With ωB97M-V/SMD//B3LYP-D4 with no outer waters, we obtain for aqueous [B(C6H5O2)(OH)2] (trigonal planar, singlet, ligand bound by 1 phenolic O, protonated at phenolic O; ligand, in any protonation state: catecholate) a Wiberg bond order from B to the ligand's phenolic O of 0.92 and a Wiberg bond order from B to hydroxide of 1.01.